Simulation summary

Sn substituting for one Ti atom at a depth of 0.8 Å in Si/Ti-terminated TiSi(210), b shortest, a longest axis, Sn relaxes away from the substitutional position
functional: rev-vdW-DF2
vertical position of Sn above the clean surface's outermost atoms: 0.99 Å
off-site displacement of Sn: 1.84 Å
distance from the tin atom to its nearest silicon neighbor: 2.81 Å
distance from the tin atom to its nearest titanium neighbor: 3.38 Å
q_Bader(Sn): 0.23 e
maximum relaxation distance of any host atom: 0.18 Å

Sn substituting for one Ru atom at a depth of 2.1 Å in Al/Ru-terminated RuAl(110)
functional: rev-vdW-DF2
vertical position of Sn above the clean surface's outermost atoms: -1.99 Å
off-site displacement of Sn: 0.12 Å
distance from the tin atom to its nearest ruthenium neighbor: 2.72 Å
distance from the tin atom to its nearest aluminum neighbor: 2.74 Å
q_Bader(Sn): -0.19 e
maximum relaxation distance of any host atom: 0.44 Å